Simulation summary

Q: What does r²SCAN ΔSCF on r²SCAN+rVV10 geometries give for a surface Zn atom (bonded to 3 O; 1.4 Å below the adsorbate-free surface's top heavy atom) beside reacted SiH3(NiPr2) (split into C6H16NSi (on O) and H (on Zn)) on ZnO(0001) (wurtzite, hydroxylated, 5.6 bridging OH/nm²) (coverage 0.92 per nm²) (remark: its lab check passed, but had no case like this; the slab has an unscreened polarization field; other products may be lower)?
A: The final-state relaxation term in BE(Zn 2p3/2) − BE(substrate Zn 2p3/2) is -0.09 eV.